1. Si3N4, N PKA, β-Si3N4 structure, single trajectory of a PKA given 15.7 eV, initially on a threefold axis and coordinated by 3 Si, 182-atom supercell, T = 0 K, recoil direction [-0.17 -0.01 0.19 -1], 70° from the direction to a bonded neighbor, impact parameter 1.2 Å with the N atom 3.8 Å ahead: r²SCAN molecular dynamics time of the highest potential energy 38.7 fs, distance of the struck atom from its site (at the highest potential energy) 1.99 Å, closest N-N approach in the cell 1.54 Å, closest N-Si approach in the cell 1.48 Å, closest Si-Si approach in the cell 2.38 Å